crystal, symmetry, functional, remark, result
spinel V3O4, -, PBEsol, "doubtful: the cells may be in different spin or electronic states, so their differences needn't come from the stated change", shortest V–neighbor distance in the first coordination shell 1.866 Å
VNbTi2O8, "C2/m, no. 12", PBE, -, shortest V–neighbor distance in the first coordination shell 1.997 Å; d_max from V to its first coordination shell 2.006 Å
beta1-V2H, -, PBEsol, -, shortest V–neighbor distance in the first coordination shell 1.775 Å; d_max from V to its first coordination shell 1.775 Å
VHf2C3, "C2/m, no. 12", PBE, -, shortest V–neighbor distance in the first coordination shell 2.124 Å; d_max from V to its first coordination shell 2.231 Å
NbV2TiO8, "Pm, no. 6", PBEsol, -, shortest V–neighbor distance in the first coordination shell 1.752 Å; d_max from V to its first coordination shell 1.986 Å